compound & case & method & shortest Al bond length at the most stable site at the domain wall [angstrom] & Al Bader charge at the energetically favoured wall site [e] & shortest bond distance around Al in the more stable domain [angstrom] & q_Bader(Al) in the preferred domain [e] \\
\hline
Al-doped 180° (010) domain wall (Al on the Hf site) in the polar orthorhombic Pca2_1 phase of HfO2 & polar layers in register with the tetragonal pattern kept, +1% biaxial strain normal to the polar axis, -1 charge state, defect at non-polar parent-cell coordinates (0, 0, 0), one defect per 53 Å² wall area & r2SCAN+rVV10 & 1.89 & 2.60 & 1.90 & 2.60 \\